crystal, space group, system, theory, remark, result
CH₃OH* → CH₃* + OH* on ruthenium(0001) with a preadsorbed acac layer of 2.5 acac per nm², -, "1.59 nm² cell, acac: acetylacetonate", harmonic transition-state theory on r²SCAN+rVV10//rev-vdW-DF2, "the same calculation in rev-vdW-DF2 missed its lab check on clean surfaces' barriers; the barrier may be too high, as the path starts above the reactants' lowest state; the barrier may be too low, as DFT didn't follow the whole path", "log₁₀ of the forward rate constant kf (s⁻¹) at 200 °C -1.6; log₁₀ of the forward rate constant kf (s⁻¹) at 300 °C 1.2; log₁₀ of the forward rate constant kf (s⁻¹) at 400 °C 3.1; lg(k_rev/s⁻¹) at 300 °C, site-normalised, unit coverages -10.8; log10(sr) at 300 °C, with sr the reactive sticking coefficient without blocking by the layer -7.5"
"Sr-substituted polar orthorhombic ZrO₂ with Sr on 3.12% of cation sites, having compensating vacancies on 1.56% and uncompensated vacancies on 3.12% of its O sites", -, "stress-free, one quasi-random Zr31SrO61 cell", HSE06 on r²SCAN+rVV10 geometries, not checked against measurements, theoretical electronic band gap (counting any defect levels) 2.11 eV
cleavage of the Si(OH)-Si backbond by OH⁻ in water at a corner of the H-capped Si10 cage model of Si(111), -, "3 further explicit waters, etchant at 1 mol/L, associative path", LC-ωPBE-D3(BJ)/SMD//B3LYP-D4, this method missed its lab check, "overall free-energy barrier ΔG‡ (25 °C, largest climb from the reactants or any earlier minimum) 63.1 kJ/mol; decadic logarithm of the Eyring–Polanyi rate per bond in s⁻¹ at 25 °C with etchant at 1 mol dm⁻³ 1.7"
GaAs, F4̄3m, "ordered substitutional alloy with Bi occupying 1/8 of the As sites, neutral Ga8As7Bi cell of symmetry F-43m, in shear on (111) along [11-2], other stresses relaxed", RPBE, not checked against measurements; earlier instabilities weren't tested, theoretical shear strength at the first true-stress peak 4.26 GPa; shear strain (engineering) at peak stress 28 %; solute-induced relative change in the ideal shear strength (ISS) of the host -19.6 %
fivefold site on the (011̄2) surface of GaF₃, -, "ligand transfer F* + AlCl3 → Cl* + AlFCl2, which hands Cl to a top Ga atom (originally bonded to 5 F), 2.01 nm² cell", HSE06-D3(BJ)//r²SCAN+rVV10, r2SCAN+rVV10 missed its lab check on barriers; no saddle was found; the ligand ends on another atom, intrinsic barrier from the adsorbed state 1.86 eV
monoclinic ZrO₂, -, "Rh dopant on a Zr site, charge -2, spin 1/2, about C1 symmetry, nucleus: Zr with 7 O at 1.98 to 2.27 Å, 3.26 Å from the atom with the most spin", r²SCAN on HSE06 geometries, hardly checked against measurements for such a metal; this charge is never the stable one; the isotropic part is numerically unsure by about 3 MHz; the isotropic part lacks core polarization; in a test radical the isotropic part was over 25% off the all-electron value, isotropic hyperfine parameter a for zirconium-91 2.43 MHz
amorphous phase of In-Ga-Zn-O with 2:3:1 cation stoichiometry, -, "O atom (bonded to 1 In and 2 Ga; 3.17 Å from the defect) at an O vacancy (charge +2; the missing O was bonded to 1 In and 2 Ga; nearest metals Ga at 1.9 Å, Ga at 2.3 Å, In at 2.5 Å, In at 3.0 Å and Ga at 3.2 Å)", r2SCAN, such values missed their lab check; a learned potential made the glass, ¹⁷O NMR quadrupolar coupling parameter C_Q 4.73 MHz; quadrupolar asymmetry 0.54
rutile SnO₂, -, "Au dopant on a Sn site, charge 0, spin 1/2, about C2h symmetry, nucleus: O with 1 Au at 2.02 Å and 2 Sn at 2.09 Å, 2.02 Å from the atom with the most spin, mean of 2 alike", HSE06, -, l = 1 component of the spin population in the atom's PAW sphere 0.018 electrons
the aqueous cleavage of the Si-O bond of Si(SiH3)3-OH (a cluster model of silicon) by water, -, "3 further explicit waters, in pure water, associative path", PBE0-D3(BJ)/SMD//B3LYP-D4, this method missed its lab check, "overall free-energy barrier ΔG‡ (25 °C, largest climb from the reactants or any earlier minimum) 95.1 kJ/mol; common logarithm of the transition-state theory (TST) rate per bond per second in pure water at 25 °C -3.9"
4H-SiC, P63mc, "Nb on Si's site, 4H polytype, charge 0, spin 1/2, on the quasi-cubic site of Si, about C1 symmetry, nucleus: Nb with 4 C at 2.02 to 2.12 Å, part of the defect and with the most spin", DD-PBE0 on HSE06 geometries, not checked against measurements; not fully relaxed, CQ(⁹³Nb) -54.0 MHz
single Mn adatom at a triangular-microfacet step edge (B step) on the (111) face of Ir, -, -, transition-state theory on r²SCAN+rVV10, this method missed its lab check on barriers, edge-diffusion jump rate per path along the base of the step at 25 °C 620000 s⁻¹; edge-diffusion jump rate per path along the base of the step at 100 °C 1.3e+07 s⁻¹; edge-diffusion jump rate per path along the base of the step at 250 °C 4e+08 s⁻¹; edge-diffusion jump rate per path along the base of the step at 400 °C 2.7e+09 s⁻¹
"free-standing Hf₀.₅Zr₀.₅O₂ slab (parent phase: tetragonal P42/nmc, orientation: (101), cation layers: 6)", -, "indexed on a 3.6 × 3.6 × 5.2 Å cell, Hf and Zr in alternate planes, bare, doped with 2 Sm for Hf and 1 O vacancy per 45 Å² cell, dopants in the outermost cation layer", LDA on r²SCAN+rVV10 geometries, the same calculation in r2SCAN+rVV10 missed its lab check; the doped film is only metastable; the doped film is only metastable with the dopants in the middle; includes a rearrangement of a face with the dopants in the middle, "E_seg (vs. film center, < 0 favorable) -0.775 eV per Sm"
gas-phase dissociation RhCp(vtms)⁺ → Rh(vtms) + Cp⁺, -, vtms: vinyltrimethylsilane, ωB97M-V//ωB97X-D3(BJ), not checked against measurements, energy of dissociation at 0 K 5.53 eV
α-quartz SiO2, P3221, "C on O's site next to interstitial Cu, net spin 2 μB at charge +1 and 1 μB at charge 0", r2SCAN, "the spin is unsure; one vibration describes it poorly; such barriers missed their lab check, and real ones can be far lower", Marcus barrier for electron capture in charge state +1 2.03 eV; classical hole capture barrier at charge 0 from the configuration coordinate diagram 0.93 eV; Marcus barrier for valence-band hole capture by the 0 charge state 0.26 eV
hexagonal Ti₅Si₃, P6₃/mcm, "solute Rh atoms, rich limits set by the pure elements or spontaneous vacancies, ignoring other compounds", RPBE on r²SCAN geometries, the same calculation in r2SCAN missed its lab check, "equilibrium Ea for Ti-vacancy-assisted diffusion from the ground-state site, Ti-rich 5.89 eV; equilibrium activation energy for diffusion by the Ti vacancy mechanism, relative to its most stable site (Si-rich limit) 3.79 eV"
amorphous phase of In-Ga-Zn-O with 1:3:6 cation stoichiometry, -, "Zn atom (bonded to 4 O; 3.99 Å from the defect) at interstitial H (charge +1; as a hydroxyl; nearest metals Ga at 2.4 Å, Ga at 2.5 Å, Zn at 2.6 Å, Zn at 2.7 Å and Ga at 2.9 Å)", r2SCAN, such values missed their lab check; a learned potential made the glass, ⁶⁷Zn quadrupolar coupling constant C_Q -22.5 MHz; quadrupolar asymmetry 0.75
V at the coincidence interface of Cu(111) with Ti-terminated TiN(111), -, "one solute atom per 0.66 nm², matched at 4:3 surface cells, rotated by 30°, TiN strained by -2.4% and -2.4%", RPBE, "the same calculation in r2SCAN missed its lab check; an idealized interface, with no sites tried inside the TiN; the conductor would break within itself first", "Rice-Wang ΔW_sep per solute, solute retained on the cleaved TiN surface (< 0 embrittling) 0.48 eV"
Ta3N5, Cmcm, "Au on Ta's site, on the 8f site with 6 N neighbours at a mean 2.09 Å", HSE06, a further charge may be stable, highest thermodynamically stable charge state 0.00 e; minimum stable charge q_min -4 e
orthorhombic YCoGe₂, Cmcm, "averaged over orientations, single crystal with fully diffuse surfaces", RPBE + a Boltzmann size-effect model, not checked against measurements; its bulk resistivity comes from a calculation that missed its lab check, electrical resistivity at T = 295 K for a square cross-section interconnect line with 5 nm width 76.2 uOhm cm; electrical resistivity at T = 295 K for a square cross-section interconnect line with 10 nm width 55.1 uOhm cm; electrical resistivity at T = 295 K for a square cross-section interconnect line with 20 nm width 44.8 uOhm cm; electrical resistivity at T = 295 K for a square cross-section interconnect line with 50 nm width 39.1 uOhm cm
amorphous In-Ga-O with In:Ga = 1:2, -, "O atom (neighbours Ga at 1.81 Å (which has 4 O), Ga at 1.87 Å (4 O), In at 2.20 Å (6 O)), defect-free, quenched sample 6, 1 eV broadening, energy scale calibrated to ZnO's measured peak", r²SCAN with half a core hole, not checked against measurements; a learned potential made the glass, O K-edge peak absorption cross section (single peak) 1.37 Mb
"the aqueous conversion of [Cd(C4H4O6)(OH)(H2O)2]⁻ (distorted octahedral, singlet, ligand bound by 2 alcohol OH and 1 carboxyl O, protonated at coordinated alcohol O ×2) to [Cd(C4H4O6)(OH)(H2O)]⁻ (tetrahedral, singlet, ligand bound by 1 alcohol OH and 1 carboxyl O, protonated at alcohol O and coordinated alcohol O)", -, "balanced by liquid water; ligand, in any protonation state: L-tartrate", r²SCAN-D4/SMD//B3LYP-D4 with no outer waters, not checked against measurements, "standard Gibbs energy change (ΔG°, 25 °C) 8.3 kJ/mol"
α-quartz GeO₂, -, "F dopant on an O site complexed with an O vacancy defect, charge 0, spin 1/2, about C1 symmetry, nucleus: O with 2 Ge at 1.73 to 1.78 Å, 1.78 Å from the atom with the most spin, the lower in isotropic coupling's size of 2 such", DD-PBE0 on HSE06 geometries, this charge is never the stable one, ¹⁷O isotropic hyperfine coupling constant -28.6 MHz; uniaxial hyperfine constant b of the oxygen-17 nucleus (A∥ = a + 2b) -8.06 MHz; ¹⁷O NQCC -7.45 MHz; atomic spin population (Voronoi partitioning) 0.044 electrons
fivefold site on the (011̄2) surface of CrF₃, -, "reaction Cr* + 3 F* + 2 HCl(g) → Cr vacancy + CrFCl2(g) + 2 HF(g) at a top Cr atom (originally bonded to 5 F), 1.27 nm² cell", RPBE//r²SCAN+rVV10, r2SCAN+rVV10 missed its lab check on which materials etch; includes a rearrangement of the surface, net reaction energy per atom removed 2.92 eV
wurtzite GaN, -, "Be dopant on a Ga site complexed with a N vacancy defect, charge +2, atom: Be with 3 N at 1.69 to 1.70 Å, part of the defect", PBEsol ΔSCF on r²SCAN geometries, "such values missed their lab check, which had only other elements", ΔEB(Be 1s) relative to Be_Ga (q = -1) 1.28 eV